Calculated properties

## amorphous SiO2 with 4.1 OH per nm², reaction [C4H7O2]* + HfCl4 → Cl* + [C4H7O2]HfCl3 at a full inhibitor layer of butanoic acid (bound by nPrCOOH + OH* → C4H7O2* + H2O; 3.4 per nm²), 1.45 nm² cell
optB88-vdW//r2SCAN+rVV10 results
remark: not checked against measurements; an unconfirmed saddle; one patch of a glass that a learned potential made; the slab has a lower form
transition-state energy (relative to the separated reactants): -0.17 eV
activation barrier (from the adsorbed state): 1.50 eV